* BeSiN$_{2}$ (space group P$\bar{6}$m2, No. 187): r2SCAN density of states within about 0.2 eV of the Fermi energy 0.068 states/eV per atom
* SnPtS4, sheet, +0.5% biaxial strain in its plane: PET-OMat-S (machine-learned potential) strain energy 0.572 meV/atom, mean in-plane 2D stress (positive = tensile) 0.477 N/m